Ni3S4 (space group I41/amd), neutral Ni vacancy (4-fold site), 28-atom cell, S-rich
functional: PBEsol
ΔE_f: 0.40 eV